Calculated properties

gallium nitride (GaN), (F_N + Mn_Ga) complex, charge +2, spin 2, about Cs symmetry, nucleus: Ga with 4 N at 1.93 to 1.95 Å, 3.25 Å from the atom with the most spin, mean of 2 alike by PBEsol on HSE06 geometries -> ⁶⁹Ga nuclear quadrupole coupling eQV_zz/h -6.79 MHz, integrated spin magnetization in the atom's Voronoi volume 0.017 electrons
β-Ga2O3 (C2/m), As on Ga's site, charge +1, spin 1/2, on the Ga site with 4 O at a mean 1.84 Å, about Cs symmetry, nucleus: Ga with 4 O at 1.83 to 1.86 Å, 5.89 Å from the atom with the most spin by HSE06 hybrid DFT (remark: this charge is never the stable one) -> ⁶⁹Ga nuclear quadrupole coupling eQV_zz/h 14.3 MHz, nuclear quadrupole coupling asymmetry η 0.75, integrated spin magnetization in the atom's Voronoi volume 0.003 electrons, s contribution to the site's PAW-sphere spin magnetisation 0.001 electrons, p-projected spin magnetization within the atom's PAW sphere 0.002 electrons